Calculated properties

Calculations on Cu2 La1 O8 Ra2 Ta1 (P4/mmm) with DFT (r2SCAN) yield a calculated band gap E_g of 0.42 eV.
Calculations on Co3 Se8 (R3̄) with DFT (r2SCAN) yield a d ln M/d ln V of 2.99 and a B of 80.8 GPa.